Simulation summary

1. AgGaSiSe4 (I-4), Ag on Ga's site, in the growth that favours it most: r²SCAN+rVV10 with HSE06 band edges (remark: further charges may be stable) formation energy ΔEf with the Fermi level at the center of the bandgap 0.37 eV
2. In3VO6 (14-50) (R-3, no. 148), terminated by O (out of InO2), with O, InO (out of InO2) and In2O3 beneath: DFT (r2SCAN) mean tensile surface stress (τ11 + τ22)/2 1.1 N/m
3. 4H-carborundum, (As(Si) + N(C)) complex: DFT (r2SCAN) (+1/+2) level relative to the valence band maximum 1.32 eV, (0/+1) level relative to the valence band maximum 1.48 eV
4. MgBeSn2As4 (001) (I-4, no. 82), terminated by a half layer of As, with MgSn beneath, from the bulk band edges: hybrid DFT (HSE06) ionization potential 5.39 eV
5. Ba3TiS5 (I4/mcm, no. 140), Cr(Ti) center, in the growth environment that most promotes this defect: r²SCAN+rVV10 with HSE06 band edges formation energy ΔEf with the Fermi level at the center of the bandgap 0.14 eV
6. caesium hexachlorogermanate (Cs2GeCl6) (Fm-3m, no. 225), v(Ge) center: r²SCAN+rVV10 with HSE06 band edges ZPL (e⁻ capture at q = +1) 2.53 eV, relaxation energy E_rel (electron capture, initial charge +1) 1.38 eV, luminescence band maximum for radiative capture of an electron by the defect with charge +1 1.16 eV, emission linewidth at room temperature for electron capture by the +1 charge state 0.65 eV
7. LaMnOSe2 (C2/m), (101) surface, ending in O over Se: DFT (r2SCAN) work function 5.49 eV
8. strontium orthogermanate (Sr2GeO4) (Fddd, no. 70), v(Ge) center: r²SCAN with HSE06 band edges (remark: further charges may be stable) (−2/0) level relative to the valence band maximum 3.20 eV, (−2/0) level's depth below the conduction band minimum 2.03 eV, (−4/−3) level relative to the valence band maximum 4.48 eV, (−4/−3) level's depth below the conduction band minimum 0.75 eV